Computed values

[LAK] NbAgGe2 (space group No. 129): density of states within about 0.2 eV of the Fermi level = 0.331 states/eV per atom
[PBEsol] Eu2SiN2O2 (space group No. 164), at 2 GPa: volume = 15.3 Å³ per atom
[PBEsol] MgZn5S6 (space group C222), on the lattice of MgCd5S6: mean electron effective mass = 0.14 electron masses
[PBEsol] GdAgIn (space group P-62m), on the lattice of GdCuIn: calculated band gap = 0.00 eV
[HSE06] ReCo3 (space group No. 194), on the lattice of ReIr3 (remark: doubtful: the cell isn't fully relaxed): net magnetic moment = 2.00 μB per atom
[r2SCAN] NiSbO4 (space group No. 109), on the lattice of NiPO4: net magnetic moment = 0.17 μB per atom
[HSE06] MoV2N (space group No. 129): density of states within about 0.2 eV of the Fermi level = 0.356 states/eV per atom, shear modulus (Hill average) = 119.7 GPa, Young's modulus (Hill average) = 314.9 GPa, elastic constant C11 = 521.0 GPa, elastic constant C12 = 173.0 GPa, elastic constant C13 = 179.6 GPa
[LDA] NbGeO4 (space group No. 82): calculated band gap = 0.00 eV